Calculated properties

K2U2SnSe6 in C2/m by DFT-HSE06 -> calculated least direct gap 1.84 eV
Na2MoO4 in Fd-3m by DFT-HSE06 -> calculated least direct gap 6.00 eV, calculated band gap with spin-orbit coupling 5.97 eV; vs lab value: optical gap 4.57 eV (absorption edge from [F(R)hv]^2 plot, UV-Vis diffuse reflectance)
monoclinic Ca₂CN₂I₂ in C2/m, monoclinic by DFT-HSE06 -> calculated least direct gap 4.99 eV, calculated band gap with spin-orbit coupling 4.79 eV, calculated least direct gap with spin-orbit coupling 4.81 eV
GdVO3 in Pc by DFT-HSE06 -> calculated least direct gap 2.05 eV
NdTbH2I4 in P-6m2 by r2SCAN+rVV10 (remark: 4f levels left out) -> calculated least direct gap 3.34 eV, calculated band gap with spin-orbit coupling 2.96 eV, calculated least direct gap with spin-orbit coupling 3.22 eV
rhombohedral CeBa₂PoO₆ in R-3, rhombohedral by DFT-HSE06 -> calculated least direct gap 2.86 eV, calculated band gap with spin-orbit coupling 2.43 eV, calculated least direct gap with spin-orbit coupling 2.75 eV
orthorhombic RhCs₃O₃ in Cmcm, orthorhombic by DFT-HSE06 -> calculated least direct gap 2.49 eV, calculated band gap with spin-orbit coupling 2.40 eV
triclinic W₂AcLiO₈ in P-1, triclinic by DFT-r2SCAN -> calculated least direct gap 4.12 eV, calculated band gap with spin-orbit coupling 4.04 eV